Computed values

1. clean α-Al2O3(0001) slab, surface Al atom (bonded to 5 O; 1.5 Å below the adsorbate-free surface's top heavy atom; one of 2 alike) beside reacted WCl6 (split into Cl5OW (with O from the slab, on Al) and Cl (on Al)), surface coverage 0.73 nm⁻²: HSE06 ΔSCF on r²SCAN+rVV10 geometries (remark: its lab check passed, but had no case like this; its calibration, in a metal, may not carry over; other products may be lower) Al 2p3/2 BE (vs. E_vac of the adsorbate-free surface, one-point calibration to experiment) 78.59 eV